Computed values

1. ZnBe₂Si₃N₆ in Cm: r²SCAN, quasi-harmonic to first order mean linear thermal expansion at 300 K by r2SCAN 4.1 10⁻⁶/K, mean linear thermal expansion from 300 to 1000 K by r2SCAN 6.1 10⁻⁶/K, mean Grüneisen parameter at 300 K by r2SCAN 1.04, thermal pressure coefficient at 300 K by r2SCAN 2.67 MPa/K
2. BaCaSn₂Sb₄ in P2₁/m: r2SCAN density 5.53 g/cm³, energy above competing phases 37 meV/atom, cohesive energy 3.20 eV/atom, states at Fermi level 0.16 per eV per atom